Relaxed structures from a DFT study of one N2 molecule in amorphous Al3O3N

They can include metastable forms, forms that only their symmetry keeps from distorting, and reference structures, such as a clean host or a free molecule. Many lattices were held, and may come from another functional. Learned potentials proposed many of the starting structures, and made any amorphous part.

A cell of the film with one added N2 (48 Al, 18 N and 48 O atoms), relaxed in r2SCAN+rVV10:
114
Lattice="10.8685 0.0318 0.322 0.03 10.8034 -0.1693 0.3227 -0.1764 10.2041" pbc="T T T"
Al 1.353 10.144 -0.111
O 0.284 8.534 0.132
Al 0.806 2.035 0.174
Al 8.141 2.586 0.32
Al 10.227 4.296 0.261
Al 3.664 8.345 0.391
Al 6.429 8.721 0.441
O 7.858 0.751 0.476
O 2.71 4.576 0.631
Al 1.58 6.043 0.642
Al 6.953 4.862 0.733
Al 9.51 0.656 1.005
N 9.831 2.641 1.047
O 4.786 9.534 1.041
N 10.565 5.871 1.151
Al 5.508 1.978 1.504
N 6.947 3.23 1.569
N 2.471 7.381 1.603
O 7.506 6.186 1.665
O 1.41 10.145 1.728
Al 0.819 8.429 1.916
N 1.251 2.436 2.065
Al 2.654 3.629 2.092
N 7.01 8.776 2.195
O 9.505 10.606 2.329
O 4.27 2.985 2.467
Al 9.087 6.24 2.657
Al 5.49 9.639 2.683
O 5.485 0.717 2.81
Al 1.555 0.809 2.915
O 5.151 5.609 2.856
Al 6.397 7.025 2.926
N 9.988 7.879 2.883
Al 8.61 9.172 2.896
Al 3.543 6.564 3.017
Al 10.491 3.23 3.144
O 9.149 4.548 3.149
Al 7.887 3.309 3.15
O 2.473 5.002 3.225
O 4.755 7.99 3.222
O 9.095 2.115 3.565
Al 5.01 4.063 3.733
O 2.883 0.367 4.01
O 7.777 6.815 4.025
Al 9.563 0.541 4.191
Al 4.554 0.616 4.346
O 6.573 3.343 4.316
N 0.425 0.712 4.416
O 0.954 8.559 4.372
N 0.239 3.754 4.497
O 5.417 9.913 4.558
Al 10.057 8.215 4.717
N 8.93 9.755 4.719
Al 2.051 4.411 4.948
O 3.41 6.871 4.898
Al 1.665 10.288 5.05
Al 4.633 8.372 5.153
N 4.031 4.271 5.27
O 5.803 6.878 5.444
Al 0.534 2.218 5.498
Al 1.918 7.556 5.546
O 3.004 9.212 5.549
O 4.903 1.709 5.63
O 9.513 6.758 5.673
Al 6.567 2.278 5.782
Al 10.395 5.172 5.804
Al 7.546 7.039 5.844
O 8.197 1.511 5.856
O 2.134 2.724 5.943
N 1.213 5.778 5.992
Al 4.503 5.839 6.02
Al 8.094 10.446 6.253
Al 3.785 2.865 6.434
O 7.468 8.751 6.64
O 1.306 10.522 6.832
N 10.56 8.604 6.929
O 9.299 4.353 7.005
O 4.683 8.436 7.055
Al 8.752 2.642 7.227
O 6.711 3.274 7.182
O 6.618 0.348 7.321
O 10.439 1.967 7.286
O 1.865 7.896 7.309
Al 3.018 9.276 7.478
Al 5.627 9.788 7.56
O 4.466 5.664 7.723
Al 1.185 6.354 7.737
N 7.468 6.497 7.807
N 9.859 8.542 7.796
O 9.033 10.643 7.825
O 4.072 -0.078 7.941
Al 10.728 0.436 8.181
N 3.947 2.903 8.272
Al 8.853 5.439 8.316
Al 7.957 8.24 8.318
Al 5.799 3.088 8.715
Al 5.822 6.129 8.661
O 10.374 6.343 8.72
O 8.174 2.185 8.82
O 6.762 9.476 9.034
Al 7.37 0.521 9.052
Al 4.024 1.193 9.136
Al 2.8 4.095 9.079
O 2.132 5.761 9.051
O 1.146 3.346 9.317
O 3 9.006 9.373
O 6.132 4.613 9.616
N 5.727 1.523 9.843
O 8.826 4.457 9.85
N 11.143 0.288 9.971
O 5.511 7.263 10.01
O 8.542 7.935 10.003
O 2.666 0.899 10.175
Al 10.197 7.217 10.357

A cell of the film with one added N2 (48 Al, 18 N and 48 O atoms), relaxed in r2SCAN+rVV10:
114
Lattice="10.8685 0.0318 0.322 0.03 10.8034 -0.1693 0.3227 -0.1764 10.2041" pbc="T T T"
O 0.247 8.423 0.089
Al 0.832 2.069 0.162
Al 8.156 2.594 0.25
O 7.808 0.761 0.447
Al 3.623 8.33 0.367
Al 6.368 8.568 0.415
O 2.703 4.595 0.577
Al 1.547 6.044 0.617
Al 6.931 4.847 0.742
Al 9.516 0.597 0.847
N 9.836 2.596 0.985
O 4.781 9.484 1.017
N 10.531 5.823 1.136
Al 5.512 1.987 1.509
N 6.962 3.198 1.535
N 2.437 7.379 1.59
O 1.414 10.125 1.68
O 7.508 6.084 1.761
Al 0.776 8.412 1.815
N 1.27 2.443 2.043
Al 2.671 3.646 2.048
N 7.021 8.71 2.137
O 9.557 10.564 2.197
O 4.282 2.993 2.445
Al 5.517 9.617 2.644
Al 9.115 6.206 2.677
O 5.507 0.696 2.772
O 5.138 5.612 2.818
Al 8.626 9.152 2.813
Al 1.604 0.799 2.873
N 10.026 7.853 2.928
Al 3.532 6.565 2.991
Al 6.413 6.984 2.968
Al 10.515 3.226 3.145
Al 7.915 3.276 3.109
O 9.177 4.509 3.134
O 2.48 5.003 3.189
O 4.756 7.982 3.195
O 9.125 2.08 3.532
Al 5.027 4.079 3.707
O 2.935 0.355 3.962
O 7.832 6.796 4.049
Al 9.623 0.488 4.062
Al 4.609 0.604 4.333
O 6.607 3.393 4.281
N 0.459 0.707 4.365
N 0.25 3.806 4.479
O 5.457 9.891 4.531
N 8.84 9.78 4.577
O 0.796 8.66 4.661
Al 9.966 8.256 4.769
Al 2.08 4.44 4.921
O 3.373 6.86 4.866
Al 1.71 10.298 5.035
Al 4.629 8.358 5.088
N 4.07 4.29 5.242
Al 0.6 2.247 5.396
O 5.795 6.868 5.364
O 3.037 9.176 5.463
O 4.984 1.703 5.612
Al 1.892 7.58 5.568
Al 6.613 2.402 5.786
O 2.22 2.708 5.77
Al 10.411 5.204 5.84
O 9.518 6.829 5.804
Al 7.538 6.994 5.832
O 8.2 1.596 5.887
N 1.239 5.784 6.016
Al 4.484 5.859 6.002
Al 8.204 10.438 6.19
Al 3.832 2.864 6.378
O 7.503 8.718 6.64
O 1.671 10.674 6.816
O 9.286 4.322 6.986
O 4.681 8.385 7.005
Al 8.941 2.561 7.217
O 6.557 3.328 7.224
O 9.615 10.551 7.218
O 10.652 2.075 7.271
O 1.747 8.02 7.292
O 6.788 0.246 7.4
Al 3.037 9.326 7.418
Al 5.742 9.673 7.492
O 4.375 5.62 7.711
N 7.357 6.38 7.699
Al 1.116 6.461 7.728
O 4.259 10.672 7.779
Al 11.027 0.494 8.026
N 3.861 2.881 8.233
Al 8.78 5.398 8.284
Al 7.889 8.055 8.284
Al 5.746 6.077 8.635
O 10.292 6.356 8.649
N 9.566 9.06 8.6
O 8.26 2.046 8.743
Al 5.67 3.146 8.714
Al 2.768 4.156 9.005
O 2.063 5.814 9.028
Al 7.141 0.591 9.145
Al 4.011 1.176 9.079
O 6.801 9.375 9.052
O 1.144 3.37 9.296
O 3 9.011 9.336
N 0.391 0.32 9.545
N 9.643 9.499 9.646
O 6.072 4.615 9.653
N 5.674 1.58 9.841
O 8.787 4.392 9.814
O 5.411 7.208 9.967
O 8.316 7.451 9.975
Al 1.761 10.035 10.058
O 2.717 0.902 10.197
Al 10.127 7.085 10.32
Al 10.533 4.083 10.438

A cell of the film (48 Al, 16 N and 48 O atoms), relaxed in r2SCAN+rVV10:
112
Lattice="10.8685 0.0318 0.322 0.03 10.8034 -0.1693 0.3227 -0.1764 10.2041" pbc="T T T"
Al 0.752 1.998 0.117
O 0.335 8.515 0.088
Al 10.203 4.274 0.24
Al 8.133 2.564 0.289
Al 3.698 8.375 0.364
Al 6.483 8.728 0.37
O 7.761 0.726 0.523
O 2.677 4.559 0.581
Al 1.585 6.05 0.581
Al 6.968 4.872 0.697
Al 9.454 0.605 0.952
N 9.812 2.605 1.01
O 4.822 9.569 1.007
N 10.553 5.886 1.072
Al 5.499 2.004 1.513
N 6.948 3.243 1.541
O 7.55 6.196 1.617
N 2.489 7.374 1.565
O 1.44 10.13 1.699
Al 0.833 8.418 1.834
N 1.244 2.413 2.028
Al 2.639 3.621 2.056
N 7.041 8.754 2.138
O 9.533 10.578 2.284
O 4.263 2.997 2.449
Al 9.147 6.236 2.594
Al 5.531 9.64 2.643
O 5.499 0.728 2.801
O 5.175 5.6 2.822
Al 1.561 0.792 2.9
Al 6.433 7.019 2.9
N 10.059 7.862 2.909
Al 8.64 9.143 2.855
Al 3.555 6.551 2.981
Al 10.498 3.199 3.143
Al 7.897 3.309 3.123
O 9.178 4.537 3.089
O 2.462 4.991 3.192
O 4.777 7.981 3.177
O 9.088 2.096 3.54
Al 5.02 4.064 3.716
O 2.892 0.39 4.004
O 7.827 6.821 4.006
Al 9.564 0.514 4.147
Al 4.57 0.6 4.337
O 6.592 3.346 4.311
N 0.424 0.69 4.394
N 0.211 3.737 4.507
O 5.438 9.897 4.527
O 0.818 8.623 4.639
N 8.889 9.743 4.649
Al 9.998 8.217 4.753
Al 2.035 4.402 4.923
O 3.396 6.858 4.855
Al 4.631 8.349 5.094
Al 1.667 10.279 5.065
N 4.022 4.26 5.24
O 5.808 6.837 5.378
Al 0.512 2.176 5.502
O 3.03 9.191 5.47
O 4.934 1.696 5.627
Al 1.915 7.565 5.557
Al 6.599 2.274 5.786
Al 10.396 5.184 5.818
O 9.505 6.815 5.783
Al 7.53 7.053 5.841
O 8.222 1.48 5.852
O 2.112 2.712 5.916
N 1.225 5.774 5.972
Al 4.496 5.834 5.991
Al 8.146 10.394 6.212
Al 3.768 2.844 6.381
O 7.309 8.787 6.558
O 1.468 10.532 6.855
O 9.333 4.31 7.027
O 4.658 8.384 7.006
O 6.756 3.229 7.228
O 10.408 1.76 7.26
Al 8.78 2.584 7.25
O 1.81 7.954 7.29
O 6.734 0.33 7.369
Al 3.034 9.298 7.436
Al 5.734 9.687 7.429
O 9.312 9.938 7.617
O 4.548 5.635 7.69
Al 1.16 6.41 7.696
N 7.528 6.618 7.801
O 4.192 -0.113 7.895
Al 10.766 0.183 8.122
N 3.899 2.902 8.218
Al 8.195 8.466 8.2
Al 8.858 5.482 8.269
Al 5.877 6.211 8.616
O 10.349 6.442 8.628
Al 5.705 3.187 8.683
O 8.276 1.968 8.806
Al 2.733 4.071 9.032
O 2.113 5.751 8.985
O 6.797 9.501 9.003
Al 4.001 1.175 9.061
Al 7.11 0.572 9.17
O 1.099 3.324 9.273
O 3.03 9.02 9.342
O 6.145 4.668 9.584
N 5.658 1.612 9.844
O 8.818 4.424 9.78
N 11.098 0.227 9.935
O 8.663 8.072 9.916
O 5.537 7.293 9.988
Al 1.687 9.964 10.048
O 2.624 0.884 10.078
Al 10.231 7.249 10.26

A cell of the film with one added N2 (48 Al, 18 N and 48 O atoms), relaxed in r2SCAN+rVV10:
114
Lattice="10.7521 0.0574 -0.0054 0.0575 10.6092 -0.0894 -0.0056 -0.0897 10.7715" pbc="T T T"
Al 10.258 10.493 0.092
Al 5.235 0.325 0.291
O 6.829 1.049 0.616
N 0.795 5.683 0.645
O 8.827 6.787 0.62
Al 7.036 2.813 0.672
O 8.448 4.008 0.669
O 0.263 8.367 0.692
O 4.243 7.007 0.829
O 5.85 9.451 1.017
Al 2.501 0.334 1.324
O 4.052 1.279 1.28
Al 5.515 5.579 1.448
O 9.189 0.286 1.57
O 3.058 9.297 1.698
Al 7.457 10.308 1.676
Al 1.392 2.968 1.759
N 5.875 3.666 1.806
N 2.934 4.011 1.758
Al 4.654 8.432 1.84
Al 1.446 8.468 1.94
Al 4.32 2.797 2.25
Al 9.052 4.143 2.283
O 6.674 6.61 2.325
Al 8.353 7.134 2.329
O 8.413 8.871 2.42
O 10.763 3.726 2.506
O 1.814 1.454 2.571
O 0.707 9.754 2.85
Al 2.785 5.523 2.906
O 1.786 7.082 2.961
O 4.468 5.863 3.097
Al 9.682 10.071 3.068
O 6.727 0.344 3.244
O 8.19 2.939 3.211
N 9.259 5.726 3.305
O 5.19 8.491 3.545
Al 6.484 3.337 3.654
Al 1.047 0.588 3.975
O 10.094 1.108 3.953
O 4.82 2.606 3.973
Al 10.726 4.775 3.988
Al 5.776 6.739 4.06
Al 5.726 10.079 4.176
N 1.693 5.111 4.437
Al 9.013 2.24 4.697
N 6.615 4.834 4.672
O 7.465 7.435 4.69
O 9.587 9.365 4.716
O 4.137 0.208 4.834
Al 8.145 5.79 4.805
Al 1.617 6.948 4.86
O 10.046 3.674 5.208
O 2.211 2.122 5.34
O 3.009 7.88 5.258
N 1.446 10.258 5.444
Al 4.094 2.029 5.508
Al 8.105 8.857 5.504
Al 3.144 9.605 5.531
O 7.509 2.069 5.571
Al 2.211 3.894 5.677
O 6.715 9.974 5.701
O 5.169 6.585 5.818
Al 5.433 4.846 6.069
O 0.444 7.403 6.126
Al 10.745 9.255 6.197
N 3.875 3.931 6.365
O 8.909 5.796 6.388
Al 6.742 0.957 6.642
Al 1.339 1.083 6.671
O 10.45 1.645 6.769
Al 3.98 7.355 6.81
O 5.036 1.455 7.012
Al 10.4 3.381 6.988
O 4.049 9.203 7.018
N 9.026 8.778 7.092
O 1.312 3.975 7.246
O 2.568 6.351 7.352
O 6.307 4.554 7.613
Al 9.417 7.062 7.554
Al 8.047 4.886 7.674
O 1.027 9.286 7.82
Al 2.935 4.599 7.99
O 7.726 0.685 8.11
Al 1.391 7.547 8.056
N 9.134 3.61 8.207
N 2.13 1.153 8.306
Al 3.952 1.515 8.531
Al 5.004 9.127 8.513
Al 8.235 9.619 8.48
N 4.776 7.255 8.581
N 8.155 6.356 8.817
O 10.681 7.018 8.831
Al 8.515 2.101 8.924
O 6.717 8.842 8.902
Al 2.232 9.956 9.096
N 4.042 3.254 9.243
Al 5.731 4.022 9.232
Al 6.455 6.976 9.165
O 2.428 8.165 9.474
N 4.32 10.545 9.45
Al 0.897 1.564 9.666
O 6.948 2.79 9.658
O 2.747 5.362 9.718
O 9.874 1.324 9.821
Al 3.59 6.917 9.929
O 9.221 9.287 9.902
Al 9.881 7.679 10.324
Al 8.056 5.397 10.45
N 6.186 5.451 10.398
Al 2.943 3.849 10.613
N 1.294 0.079 10.723
O 1.422 2.874 10.728
N 0.06 5.12 10.72

A cell of the film with one added N2 (48 Al, 18 N and 48 O atoms), relaxed in r2SCAN+rVV10:
114
Lattice="10.7521 0.0574 -0.0054 0.0575 10.6092 -0.0894 -0.0056 -0.0897 10.7715" pbc="T T T"
Al 10.25 10.445 0.081
Al 5.219 0.344 0.248
O 6.818 1.063 0.566
Al 7.002 2.821 0.62
O 8.448 3.968 0.602
O 0.172 8.602 0.594
O 8.939 6.694 0.69
O 4.364 7.046 0.739
O 5.846 9.481 0.975
O 4.054 1.317 1.226
Al 2.503 0.397 1.324
Al 5.516 5.598 1.413
O 9.175 0.324 1.549
O 3.092 9.357 1.62
Al 7.441 10.339 1.645
Al 1.363 2.998 1.692
N 2.913 4.016 1.692
Al 1.485 8.501 1.729
N 5.869 3.682 1.773
Al 4.659 8.452 1.788
O 1.888 6.875 2.086
Al 4.295 2.832 2.19
Al 9.022 4.082 2.229
O 6.677 6.619 2.298
Al 8.358 7.142 2.375
O 8.364 8.91 2.386
O 10.746 3.739 2.456
O 1.831 1.516 2.565
Al 2.755 5.572 2.793
O 0.754 9.78 2.776
O 4.453 5.862 3.044
Al 9.684 10.121 3.031
O 6.669 0.376 3.205
O 8.157 2.886 3.172
N 9.148 5.59 3.312
N 10.326 7.588 3.398
O 5.168 8.487 3.507
Al 6.457 3.322 3.608
O 10.127 1.143 3.909
O 4.778 2.605 3.924
Al 10.687 4.737 3.948
Al 1.069 0.596 3.952
Al 5.757 6.731 4.001
N 0.506 7.453 4.012
Al 5.688 10.082 4.128
N 1.653 5.165 4.416
O 7.492 7.426 4.641
Al 8.991 2.217 4.659
N 6.569 4.806 4.651
O 4.076 0.183 4.782
Al 8.095 5.743 4.818
O 9.511 9.509 4.75
O 10.033 3.644 5.185
O 2.943 7.835 5.205
O 2.179 2.087 5.295
Al 4.063 1.994 5.442
Al 1.671 6.705 5.516
Al 8.054 8.873 5.498
Al 3.088 9.563 5.472
N 1.398 10.235 5.452
O 7.503 2.046 5.556
Al 2.178 3.853 5.599
O 6.645 9.967 5.671
O 5.165 6.598 5.773
Al 5.4 4.847 6.042
N 3.823 3.958 6.323
Al 10.657 9.347 6.281
O 8.886 5.807 6.391
O 0.333 7.415 6.464
Al 6.699 0.952 6.614
Al 1.315 1.072 6.669
O 10.422 1.623 6.759
Al 4.003 7.377 6.777
O 4.99 1.477 6.964
Al 10.355 3.363 6.962
O 4.005 9.198 6.971
N 8.953 8.793 7.102
O 1.266 4.007 7.162
O 2.476 6.406 7.224
O 6.279 4.597 7.593
Al 9.454 7.082 7.567
Al 8.029 4.913 7.69
Al 2.888 4.58 7.948
O 0.957 9.384 7.913
O 7.653 0.68 8.095
N 9.099 3.604 8.192
Al 1.314 7.642 8.188
N 2.095 1.234 8.296
Al 3.917 1.579 8.499
N 4.718 7.227 8.537
Al 4.934 9.13 8.489
Al 8.15 9.618 8.489
N 8.151 6.387 8.833
Al 8.462 2.089 8.903
O 6.632 8.827 8.875
O 10.66 7.001 8.95
Al 6.415 6.967 9.143
Al 2.232 10.063 9.123
N 3.966 3.339 9.206
Al 5.691 4.053 9.208
N 4.229 -0.024 9.489
O 2.441 8.24 9.492
O 6.872 2.784 9.606
O 2.62 5.446 9.638
Al 0.824 1.631 9.655
O 9.824 1.294 9.776
Al 3.559 6.937 9.932
O 9.091 9.282 9.921
N 6.199 5.448 10.371
Al 9.812 7.687 10.359
Al 8.068 5.405 10.456
Al 2.82 3.952 10.567
N 1.293 0.188 10.73
O 1.275 3.018 10.662

A cell of the film with one added N2 (48 Al, 18 N and 48 O atoms), relaxed in r2SCAN+rVV10:
114
Lattice="10.7521 0.0574 -0.0054 0.0575 10.6092 -0.0894 -0.0056 -0.0897 10.7715" pbc="T T T"
N 1.285 0.173 0.026
N 7.029 8.091 0.112
Al 10.241 10.364 0.129
Al 5.181 0.431 0.378
O 9.256 6.34 0.502
Al 6.991 2.89 0.616
O 6.812 1.14 0.674
O 8.544 3.818 0.66
O 4.54 7.116 0.793
O 0.051 8.471 0.776
N 7.801 8.299 0.893
O 3.939 1.365 1.275
O 5.726 9.752 1.39
Al 2.424 0.338 1.455
Al 5.654 5.558 1.452
O 9.105 0.057 1.635
N 2.962 4.074 1.744
O 3.025 9.29 1.732
Al 1.454 3.021 1.759
N 5.897 3.656 1.842
Al 1.398 8.449 1.918
Al 4.604 8.493 1.957
Al 7.29 0.131 2.101
Al 8.566 6.681 2.114
Al 4.297 2.856 2.276
Al 9.134 3.953 2.285
O 6.862 6.52 2.367
O 1.791 6.854 2.351
O 0.093 3.644 2.575
O 1.811 1.538 2.659
O 0.788 9.867 2.805
Al 2.83 5.59 2.883
O 4.537 5.961 3.04
Al 9.717 10.07 3.186
O 6.341 1.056 3.344
O 8.299 2.814 3.273
N 9.291 5.573 3.328
O 7.88 9.631 3.374
O 5.243 8.531 3.627
Al 6.492 3.016 3.686
O 4.597 2.762 4.031
Al 0.051 4.723 4.024
Al 1.101 0.636 4.068
Al 5.813 6.779 4.07
O 10.09 1.004 4.177
Al 5.82 10.197 4.154
N 1.767 5.145 4.497
O 9.901 8.89 4.517
N 6.655 4.629 4.673
O 4.127 0.205 4.839
Al 9.078 2.273 4.815
Al 8.113 5.69 4.779
O 7.44 7.322 4.787
O 2.973 7.864 5.209
Al 8.18 8.885 5.176
O 10.187 3.649 5.296
O 2.123 2.06 5.409
Al 4.047 1.976 5.523
Al 3.156 9.577 5.521
N 1.445 10.249 5.522
Al 1.855 6.625 5.584
O 7.602 2.117 5.712
Al 2.189 3.815 5.705
O 6.779 10.04 5.675
O 5.132 6.478 5.772
Al 5.421 4.734 6.003
Al 0.077 9.067 6.117
O 9.005 5.723 6.329
N 3.84 3.888 6.424
O 0.459 7.277 6.395
Al 6.773 0.956 6.685
Al 1.27 1.034 6.814
Al 4.148 7.378 6.852
N 9.106 8.829 6.886
O 5.045 1.45 7.037
O 4.116 9.185 6.989
O 10.447 1.779 7.077
Al 10.401 3.529 7.159
O 1.325 4.09 7.295
O 2.64 6.403 7.285
Al 9.547 7.096 7.432
O 6.302 4.575 7.584
Al 8.016 4.986 7.599
O 1.127 9.28 7.886
Al 2.99 4.561 8.029
O 7.822 0.715 8.103
Al 1.46 7.575 8.21
Al 8.352 9.622 8.316
N 2.146 1.177 8.4
N 9.11 3.809 8.475
Al 5.077 9.19 8.488
Al 3.969 1.548 8.569
N 4.845 7.288 8.626
N 8.24 6.463 8.724
O 6.788 8.92 8.652
O 10.775 6.902 8.851
Al 8.557 2.102 8.964
Al 5.757 4.032 9.207
Al 6.552 6.988 9.175
Al 2.282 9.995 9.192
N 4.034 3.313 9.272
N 4.308 -0.052 9.573
O 6.911 2.734 9.601
O 2.479 8.182 9.601
O 2.76 5.453 9.716
O 9.331 9.21 9.742
Al 0.873 1.57 9.756
O 9.854 1.311 9.925
Al 3.685 6.965 10.006
Al 8.377 5.084 10.142
Al 9.966 7.574 10.254
N 6.415 5.366 10.374
Al 2.903 3.939 10.63
O 1.361 2.975 10.73

A cell of the film (48 Al, 16 N and 48 O atoms), relaxed in r2SCAN+rVV10:
112
Lattice="10.7521 0.0574 -0.0054 0.0575 10.6092 -0.0894 -0.0056 -0.0897 10.7715" pbc="T T T"
Al 10.186 10.641 0.047
Al 5.214 0.349 0.312
O 8.456 3.972 0.636
O 8.963 6.657 0.58
O 6.807 1.064 0.656
Al 7.019 2.824 0.661
O 0.555 7.944 0.691
O 4.252 7.032 0.823
O 5.839 9.473 1.036
Al 2.461 0.335 1.319
O 4.014 1.294 1.287
Al 5.528 5.606 1.426
O 9.161 0.308 1.562
Al 1.356 2.992 1.738
O 3.064 9.324 1.727
Al 7.45 10.283 1.667
N 5.85 3.689 1.778
N 2.896 4.031 1.752
Al 4.649 8.447 1.851
Al 1.503 8.417 1.992
Al 4.291 2.822 2.229
Al 9.045 4.159 2.255
O 6.709 6.612 2.304
Al 8.408 7.087 2.253
O 8.47 8.823 2.321
O 1.759 1.463 2.55
O 10.746 3.758 2.488
O 0.669 9.73 2.792
Al 2.799 5.509 2.941
O 1.859 7.074 3.043
O 4.489 5.858 3.087
Al 9.648 10.05 3.057
O 8.154 2.961 3.195
O 6.833 0.253 3.301
N 9.253 5.723 3.308
Al 6.449 3.407 3.606
O 5.19 8.486 3.55
Al 1.012 0.563 3.943
O 10.062 1.089 3.947
O 4.819 2.62 3.951
Al 10.715 4.77 3.994
Al 5.785 6.748 4.063
Al 5.75 10.059 4.206
N 1.686 5.087 4.456
Al 8.972 2.235 4.664
N 6.611 4.853 4.677
O 7.447 7.451 4.711
O 9.57 9.346 4.709
O 4.165 0.217 4.839
Al 8.141 5.816 4.793
Al 1.66 6.919 4.915
O 10.038 3.64 5.197
O 3.023 7.901 5.296
O 2.224 2.112 5.352
N 1.443 10.257 5.417
Al 4.11 2.042 5.509
Al 8.099 8.855 5.535
Al 3.158 9.625 5.543
O 7.535 2.042 5.624
Al 2.2 3.874 5.692
O 5.165 6.592 5.823
O 6.703 9.956 5.751
Al 5.413 4.854 6.067
O 0.459 7.405 6.139
Al 10.74 9.253 6.187
N 3.866 3.931 6.364
O 8.928 5.788 6.363
Al 6.743 0.937 6.682
Al 1.342 1.08 6.662
O 10.464 1.643 6.833
Al 4.002 7.38 6.832
O 5.041 1.474 7.032
Al 10.378 3.381 6.988
O 4.073 9.231 7.035
N 9.037 8.769 7.111
O 1.292 3.982 7.25
O 2.582 6.357 7.333
O 6.283 4.545 7.603
Al 8.017 4.895 7.631
Al 9.424 7.043 7.558
O 1.001 9.304 7.801
Al 2.906 4.624 7.998
Al 1.387 7.555 8.022
O 7.733 0.648 8.153
N 9.105 3.633 8.21
N 2.132 1.164 8.306
Al 3.948 1.551 8.544
Al 5.014 9.149 8.546
Al 8.28 9.577 8.539
N 4.778 7.272 8.605
N 8.133 6.352 8.773
O 10.712 6.946 8.804
Al 8.469 2.119 8.902
O 6.735 8.85 8.977
Al 2.199 9.981 9.075
Al 5.701 4.046 9.231
Al 6.459 6.983 9.183
N 3.986 3.317 9.251
O 2.444 8.215 9.407
N 4.268 -0.028 9.553
Al 0.883 1.611 9.638
O 6.895 2.778 9.646
O 2.649 5.43 9.736
O 9.842 1.375 9.804
Al 3.55 6.955 9.937
O 9.346 9.223 9.949
Al 8.094 5.357 10.382
N 6.212 5.457 10.393
Al 10.063 7.587 10.359
Al 2.856 3.926 10.611
N 1.239 0.097 10.714
O 1.333 2.95 10.706
